With ωB97X-D3(BJ), we obtain for gaseous TePh2 (name: diphenyltellurium) a zero-point energy of 4.979 eV.
Calculations on B on Ga's site next to O on As's site in zinc-blende GaAs (F-43m) (charge -1, Cs symmetry, local vibrational mode: the 3rd highest of 4) with PBEsol at r²SCAN's lattice yield a harmonic wavenumber (64-site cell, one k-point) of 436 cm-1.
Calculations on an O atom (bonded to 1 In, 1 Ga and 2 Zn; 3.44 Å from the defect) at an O vacancy (charge 0; the missing O was bonded to 1 In and 2 Zn; nearest metals Zn at 1.8 Å, In at 1.8 Å, Zn at 1.8 Å, In at 3.4 Å and In at 3.4 Å) in non-crystalline In–Ga–Zn oxide with [In]:[Ga]:[Zn] = 1:3:2 with r2SCAN (remark: such values missed their lab check; a learned potential made the glass) yield a quadrupole coupling C_Q of ¹⁷O of 2.54 MHz and a field-gradient asymmetry η of 0.42.
Calculations on the gas-phase dissociation Ti(C5Me5)H3⁻ → Ti(C5Me5)H2 + H⁻ with ωB97M-V//ωB97X-D3(BJ) (remark: not checked against measurements) yield a dissociation energy at 0 K of 2.70 eV.
Calculations on the reaction O-SnMe3* + H2O → O-SnMe2(OH)* + CH4 (co-reactant's ligand exchange; following O-H* + SnMe4 → O-SnMe3* + CH4; the grafted Sn is bonded to one O of the surface) on OH-covered wurtzite ZnO(0001) with 5.6 bridging OH groups per nm² (1.08 nm² surface cell) with RPBE//r²SCAN+rVV10 (remark: not checked against measurements; the polar slab has an unscreened field) yield an adsorption energy before reaction (negative if bound) of -0.77 eV, a reaction energy (from the separated reactants to the separated products) of -1.25 eV, a reaction energy (from the separated reactants to the separated products, at the best site found) of -1.28 eV, a reaction energy (from the separated reactants to the adsorbed products, before desorption) of -1.15 eV and a desorption energy of the gaseous product of -0.09 eV.
With r²SCAN ΔSCF on r²SCAN+rVV10 geometries, we obtain for an O atom (in a molecule with no bond to the surface; bonded to H and C; accepting 2 H bonds from O, donating an H bond to O) of intact adsorbed tBuOH on α-cristobalite SiO2(101) with 4.9 single silanols per nm² (coverage 0.61 per nm²) (remark: not checked against measurements) a core-level O 1s binding-energy shift (relative to O bonded to H and C in gaseous tBuOH) of 0.16 eV, an initial-state part of the O 1s shift (relative to O bonded to H and C in gaseous tBuOH) of 1.36 eV and a final-state (screening) part of the O 1s shift (relative to O bonded to H and C in gaseous tBuOH) of -1.20 eV.
With optB88-vdW on rev-vdW-DF2 geometries, we obtain for an ordered monolayer of the amine C6H7N (R-NH2 → RNH2*, R = phenyl) on clean GaN(10-10) (coverage 3.04 molecules nm⁻², 1 per surface cell) (remark: not checked against measurements; protons moved, so the layer isn't quite the equation's product) a reaction energy per molecule (from the uncoated surface and the gas, negative if favourable) of -2.82 eV.
Calculations on a S(O)-V(O) pair in m-HfO2 (charge -1, spin 1/2, on the O site with 3 Hf at a mean 2.08 Å and the O site with 3 Hf at a mean 2.08 Å, about C1 symmetry, nucleus: Hf with 5 O at 2.12 to 2.37 Å and 1 S at 2.37 Å, with the most spin) with r²SCAN on HSE06 geometries (remark: this charge is never the stable one) yield a net spin on the atom (in its Voronoi cell) of 0.382 electrons.
With r2SCAN, we obtain for Mo_i in amorphous ZrO2 (q = +1, average of the lowest-energy sites of the cells) (remark: a learned potential made the glass; charge or spin leaves the guest in some cells) a Bader charge of Mo of 1.35 e and a net spin moment of 1.7 μB.
With PBEsol, we obtain for randomly distributed substitutional Ga on Si sites in NiSi (Pnma) (concentration 24% on the silicon sublattice, 12.0 per 100 sites overall) (remark: a cell changed shape, which a film might not allow) a typical distance from Ga to the nearest Ga of 3.15 Å, a typical distance from Ga to the nearest Si of 2.68 Å, a typical distance from Ga to the nearest Ni of 2.35 Å, a typical distance from Si to the nearest Si of 2.64 Å, a typical distance from Si to the nearest Ni of 2.27 Å and a typical distance from Ni to the nearest Ni of 2.63 Å.
Calculations on the O interstitial near the amorphous HfO2/monolayer WS2 interface (3.7 Å into the amorphous HfO2 from interface 2, bonded to 2 Hf at charge 0, bonded to 4 Hf at charge -2, Fermi level at the VBM of monolayer WS2, against O2 molecules) with r²SCAN+rVV10 (remark: one site in one model; includes a wider rearrangement of the stack; its depth differs with its charge; not checked against measurements) yield a formation energy (charge -2) of 1.31 eV.
With harmonic transition-state theory on optB88-vdW//rev-vdW-DF2, we obtain for the elementary step ZrI4(ads) + AlCl3(ads) → AlCl3I(ads) + ZrI3(ads) on Al-terminated D0_23 ZrAl3(110) (remark: the same calculation in rev-vdW-DF2 missed its lab check on barriers) a log10 of the forward rate constant in s⁻¹ (200 °C, per site at unit coverages) of -8.0, a log10 of the forward rate constant in s⁻¹ (300 °C, per site at unit coverages) of -4.5, a log10 of the forward rate constant in s⁻¹ (400 °C, per site at unit coverages) of -2.0 and a log10 of the backward rate constant in s⁻¹ (300 °C, per site at unit coverages) of 4.5.
With HSE06 at r²SCAN's lattice, we obtain for a Ta(Zr)-H(i) pair in monoclinic ZrO2 (P2_1/c) (charge -1, C1 symmetry, local vibrational mode: the 2nd highest of 3) a harmonic wavenumber of 1273 cm-1.
With r2SCAN, we obtain for Si3Ge (P-4m2) with Te on 3.12% of the Ge sites (3.8×10²⁰ cm⁻³) (ordered alloy, periodic array of neutral dopants, at the undoped r2SCAN lattice, no spin-orbit coupling) (remark: the same calculation in HSE06 missed its lab check; the mass is rough, as the band is strongly mixed; the sampled k-points may miss some valleys) an optical effective mass of the electrons of 0.459 m_e and a unscreened plasma energy of 1.50 eV.
With G0W0@ωB97X-D3(BJ)//ωB97X-D3(BJ), we obtain for gaseous SiH3(OtBu) (name: (tert-butoxy)silane) a binding energy of occupied level 1 (counted from the highest, with levels of like energy grouped) of 10.5 eV, a binding energy of occupied level 2 (counted from the highest, with levels of like energy grouped) of 11.0 eV, a binding energy of occupied level 3 (counted from the highest, with levels of like energy grouped) of 12.4 eV, a binding energy of occupied level 4 (counted from the highest, with levels of like energy grouped) of 13.1 eV, a binding energy of occupied level 5 (counted from the highest, with levels of like energy grouped) of 13.4 eV and a binding energy of occupied level 6 (counted from the highest, with levels of like energy grouped) of 13.6 eV.
With HSE06, we obtain for V_O + 2 F near the m-HfO2(001)/a-SiO2 interface (d_int = 6.2 Å (in a-SiO2, from interface #1)) (remark: one site in one model; not checked against measurements) a binding energy (positive if bound) relative to 2 free F atoms (charge 0 before and after) of 10.21 eV and a binding energy (positive if bound) relative to 2 free F atoms (Fermi level at the CBM of monoclinic HfO2) of 10.21 eV.
Calculations on an As(Si)-F(C) pair in 4H-SiC (P6_3mc) (4H crystal, complex on hexagonal (h) silicon and cubic (k) carbon sites, Q = +1, electron spin 1/2, roughly C1 geometry) with DD-PBE0 on HSE06 geometries yield a net spin on all the As atoms of 0.07 electrons, a net spin on all the C atoms of 0.24 electrons, a net spin on all the F atoms of 0.07 electrons and a net spin on all the Si atoms of 0.62 electrons.
Calculations on the reaction Hf(CH3)2Cp2* → Hf(cyclo[CCHCHCHCH])(CH3)2(Cp)* + H* on Si-terminated HfSi(210) (axes b < c < a) with harmonic transition-state theory on optB88-vdW//rev-vdW-DF2 (remark: the same calculation in rev-vdW-DF2 missed its lab check on barriers) yield a log10 of the forward rate constant in s⁻¹ (200 °C) of 3.7, a log10 of the forward rate constant in s⁻¹ (300 °C) of 5.3, a log10 of the forward rate constant in s⁻¹ (400 °C) of 6.4 and a log10 of the reaction probability per collision from the gas (300 °C) of -1.3.
Calculations on the aqueous conversion of [Mn(C2O4)(OH)(H2O)3]⁻ (octahedral, sextet, ligand bound by 2 carboxyl O) to [Mn(C2O4)(OH)(H2O)]⁻ (tetrahedral, sextet, ligand bound by 2 carboxyl O) (balanced by liquid water; ligand, in any protonation state: oxalate) with PBE0-D3(BJ)/SMD//B3LYP-D4 with no outer waters (remark: not checked against measurements) yield a standard Gibbs energy change at 25 °C of -1.1 kJ/mol.
Calculations on platinum impurity atoms dissolved in NiSi2 (Fm-3m) (element-rich limits at μi = μi(pure element) or where a vacancy formation energy reaches zero, other compounds neglected) with PBEsol on r²SCAN geometries (remark: not checked against measurements) yield an equilibrium activation energy of diffusion as an interstitial, from its most stable site (Ni-rich) of 4.70 eV and an equilibrium activation energy of diffusion as an interstitial, from its most stable site (Si-rich) of 4.28 eV.
Calculations on a lone O ad-atom on Nb(100) with transition-state theory on r²SCAN+rVV10 (remark: this method missed its lab check on barriers) yield a rate per path of hopping in the easiest direction (25 °C) of 29 s⁻¹, a rate per path of hopping in the easiest direction (100 °C) of 5500 s⁻¹, a rate per path of hopping in the easiest direction (250 °C) of 2.1e+06 s⁻¹ and a rate per path of hopping in the easiest direction (400 °C) of 5.7e+07 s⁻¹.
Calculations on H–I bond scission in adsorbed HI to give adatoms on fluorine-precovered Mo(110) (10.7 F atoms/nm²) (surface cell area 1.12 nm²) with harmonic transition-state theory on r²SCAN+rVV10//rev-vdW-DF2 (remark: the same calculation in rev-vdW-DF2 missed its lab check on clean surfaces' barriers; an adsorbed state may be short-lived; the layer has a lower arrangement that the search missed; the layer rearranges into a higher form than its reference, and a lower one may exist; the saddle is mainly another motion than the bond's breaking) yield a log10 of the forward rate constant in s⁻¹ (200 °C) of 12.4, a log10 of the forward rate constant in s⁻¹ (300 °C) of 12.5 and a log10 of the forward rate constant in s⁻¹ (400 °C) of 12.5.
Calculations on HfO2 (polar orthorhombic Pca2₁) doped with Ba on 6.25% of the cation sublattice and charge-balanced by vacancies on 3.12% of O sites (+2% biaxially strained (001) film, disorder represented by a single Hf30Ba2O62 SQS, concerted polarization flip via Pbcm as the oxygens pass between cations from one side of their plane to the other) with r²SCAN+rVV10 yield a volume per cation site (at the transition state) of 33.94 Å³ and a calculated band gap (at the transition state) of 3.9 eV.
With r2SCAN, we obtain for C interstitial at the 30° Shockley partial dislocation in C (Fd-3m) (Burgers vector 1/6⟨112⟩, line along ⟨110⟩, glide plane (111), core structure: glide set, with its core atoms paired along the line, one defect per 10.1 Å of line) a relaxation volume (in the bulk, charge 0) of 10.9 Å³.